Y2Ni3Al (P63/mmc); r²SCAN; unscreened plasma energy of free electrons: 3.56 eV; least unscreened plasma energy over polarisations: 2.93 eV; lowest plasmon: 14.31 eV; plasmonic quality −ε1/ε2 at 633 nm: 0.24; sunlight absorbed by an opaque piece: 39 %; daylight through a 10 nm film: 23 %
InGaTe (P3m1); r²SCAN+rVV10; colour CIELAB (L*): 87; colour CIELAB (a*): 3; colour CIELAB (b*): -2; colour CIELAB (C*): 3
TiVCo (#63); r²SCAN; log moment slope with log volume: 2.26; hydrostatic bulk modulus: 171 GPa
TlAlSe2 (C2/c); r²SCAN+rVV10; formation energy: -0.88 eV/atom
HfCu2 (P6/mmm); r²SCAN; field gradient Vzz (Hf): 10.4 ×10²¹ V/m²; field gradient's asymmetry (Hf): 0.00; quadrupole coupling size (Hf): 851 MHz; highest NQR line (Hf): 182 MHz; field gradient Vzz (Cu): 6.62 ×10²¹ V/m²; field gradient's asymmetry (Cu): 0.00
ZnIn2TeSe3 (P1); r²SCAN+rVV10; electron density of states mass: 0.14 m_e; effective density of conduction states at 300 K: 1.4e+18 per cm³; distance to the next conduction band: 1.12 eV; hole mass: 0.42 m_e; hole density of states mass: 0.77 m_e; effective density of valence states at 300 K: 1.7e+19 per cm³
Li3Ca2TaO6 (C2/m); r²SCAN; hole mass (at 6° from the normal to the ab plane): 1.4 m_e; hole mass (at 6° from a): 5.0 m_e; hole mass (along b): 5.0 m_e
KSb₂(PO₄)(SO₄)₂ (#2); r²SCAN shifted to the HSE06 gap; refractive index at 589 nm (at 21° from b): 1.72; refractive index at 589 nm (perpendicular to the bc plane): 1.81; refractive index at 589 nm (at 13° from c): 1.81
CaCeCuS₄ (#11); HSE06; computed band gap: 0.00 eV
Bi₂O₂S (#164); GW (G0W0 from r²SCAN); computed band gap: 2.39 eV
Zr₇Ir₃ (#186); r²SCAN; bulk modulus: 123 GPa
Fr₂YInCl₆ (#225); r²SCAN+rVV10; electrons per atom (filled shells, Y 4d): 1.7; electrons per atom (filled shells, In 5s): 1.9; band centre from the valence band top (filled shells, In 5s): -2.02 eV; electrons per atom (filled shells, In 5p): 0.9; electrons per atom (filled shells, Cl 3p): 5.5; band centre from the valence band top (filled shells, Cl 3p): -3.08 eV